Hf5MoC4 [P-3m1, no. 164], P = 4 GPa / PBEsol / change in volume: -2.398 %
Cd2AsCl [R-3m, no. 166], P = 2 GPa / PBE / change in volume: -4.234 %
pyrargyrite silver orthothioantimonite, P = 0.5 GPa / PBE / change in volume: -2.192 %
VGe2Sb [P3m1, no. 156], P = 2 GPa / r2SCAN+D3(BJ) / change in volume: -3.543 %